Calculated properties

1. Pb-segregated Mo(001)/TiN(001) coincidence interface, on the most loosely packed Mo site, 0.79 nm²/solute, 8:9 matched surface cells, rotated 45°, TiN strained by -0.7%/-0.7%: r2SCAN (remark: not checked against measurements; an idealized interface, with no sites tried inside the TiN) E$_{seg}$ relative to a substitutional site in bulk Mo (negative if bound) -0.69 eV
2. Y-doped Σ3 (111)[1$\bar{1}$0] symmetric tilt grain boundary in bcc Mo, Mo substitutional site, 1.9 Å off the boundary plane, 1 solute/0.69 nm²: r2SCAN (remark: this method missed its lab check) E$_{seg}$ relative to a substitutional site in bulk Mo (negative if bound) -1.33 eV
3. interfacial Bi at coincident Mo(110)/Ru(0001), substitutional Mo site, distance to interface 1.2 Å, area per solute atom 1.05 nm², surface unit cell ratio 15:16, rotation angle 24.7°, Ru strain 3% and 0.9%: r2SCAN (remark: not checked against measurements; an idealized interface, with no sites tried inside the Ru) E$_{seg}$ relative to a substitutional site in bulk Mo (negative if bound) -0.65 eV
4. Pt at the Mo/β-Si$_3$N$_4$ coincidence phase boundary, (110) plane of Mo against (0001) plane of β-Si$_3$N$_4$, 1 solute per 1.05 nm², 15:2 surface unit cell match, twist angle 19.5°, Si$_3$N$_4$ strain 3.6% and 1.5%: RPBE (remark: not checked against measurements; an idealized interface, with no sites tried inside the Si3N4) minimum segregation energy over all sites, relative to a substitutional site in bulk Mo (negative if bound) -1.77 eV